Calculated properties

At the rev-vdW-DF2 level, orthorhombic gallium oxide (Ga2O3) (space group Pnma, orthorhombic) (uniaxial strain ∥ [100]: +0.75%) shows a mean electron effective mass of 0.24 m_e. Experiment gives unstrained Ga2O3 (β, C2/m) an electron mass of 0.28 m_e (single crystal, approximate).